## monoclinic ordered PbS<sub>0.25</sub>Se<sub>0.5</sub>Te<sub>0.25</sub> (C2/m)
r²SCAN results
computed band gap: 0.8 eV

## orthorhombic HfSnS<sub>2</sub>Te<sub>2</sub> (Imma), +2.4% (001) biaxial strain, out-of-plane dimension fixed
SCAN results
computed band gap: 0.0 eV

## tetragonal Li<sub>4</sub>Sr<sub>4</sub>Bi<sub>3</sub>Sb (I4mm), under uniaxial strain of +1.5% in the [100] direction, other dimensions fixed
BLYP+D3(BJ) results
computed band gap: 0.9 eV

## C3HClTe3 (P21/c), at 6 GPa
HSE06+D3(BJ) results
remark: doubtful: the cell isn't fully relaxed
computed band gap: 0.8 eV

## monoclinic aluminum sulfide (C2/c)
PBE0 results
computed band gap: 2.5 eV
expt.: Al2S3 (wurtzite): band gap 4.1 eV (298 K)

## orthorhombic ordered Cd<sub>0.25</sub>Zn<sub>0.75</sub>Se<sub>0.75</sub>Te<sub>0.25</sub> (Ima2)
r²SCAN results
computed band gap: 1.1 eV

## triclinic C<sub>8</sub>H<sub>6</sub>BrN<sub>3</sub>O<sub>2</sub> (P-1), pressure: 2 GPa
HSE06+D3(BJ) results
computed band gap: 3.6 eV

## orthorhombic TiMoGe (Pnma), +1% uniaxial strain parallel to [010]
GGA-PBEsol results
computed band gap: 0.0 eV